DFT results

- TiVCP in P63mc: r2SCAN ⟨V_Bader⟩(Ti) 8.5 Å^3, ⟨V_Bader⟩(V) 8.4 Å^3, ⟨V_Bader⟩(C) 12.1 Å^3, ⟨V_Bader⟩(P) 17.9 Å^3
- Sc5SnBi4 in I4/m: r2SCAN+rVV10 Re(ε) at 633 nm 7.6, dielectric loss factor ε″ at 633 nm wavelength 15
- LaMg2InSi in I4mm: r2SCAN spontaneous magnetization 0.030 T, spin polarization at EF -4 %
- intermetallic ZrMn6AlSn5 in P-6m2: r2SCAN DOS at the Fermi level (SOC included) 0.56 per eV per atom